Simulation summary

An ordered monolayer of the phosphonic acid C18H39O3P (R-PO(OH)2 → RPO3* + H2, R = octadecyl) on bare (0001)-oriented ruthenium surface (3.97 molecules/nm², 1 per cell) was studied in BEEF-vdW on rev-vdW-DF2 geometries (remark: this kind of calculation missed its lab check; such changes were mostly too negative), where its change in work function on coating equals -0.90 eV. Vacancy-mediated magnesium diffusion in dipalladium silicide (P-62m) (substitutional on the Pd site, paired with V_Pd) was studied in optB86b-vdW on r2SCAN geometries (remark: the same calculation in r2SCAN missed its lab check; the whole cell distorts, so it may depend on the cell's size), where its activation energy of diffusion at a fixed vacancy concentration equals 1.23 eV. The ligand transfer F* + Si(CH3)3(NMe2) → NMe2* + SiF(CH3)3, which hands NMe2 to a top Si atom (originally bonded to 3 N and 1 F) on β-Si3N4(0001) with 6.0 F and 6.0 NH per nm² (1.50 nm² cell) was studied in r2SCAN+rVV10 (remark: not checked against measurements), where its adsorption energy before reaction (negative if bound) equals -0.52 eV, its reaction energy (from the separated reactants to the separated products) equals -0.13 eV, its reaction energy (from the separated reactants to the adsorbed products, before desorption) equals -0.66 eV and its desorption energy of the gaseous product equals 0.53 eV. Within LAK on r2SCAN geometries, an O atom (bonded to 3 In and 1 Ga at 1.93 to 2.32 Å) in amorphous In-Ga oxide (In:Ga = 3:1) (defect-free, quenched sample 5) (remark: such values missed their lab check; a learned potential made the glass) is found to have a quadrupole coupling C_Q of ¹⁷O of 2.58 MHz.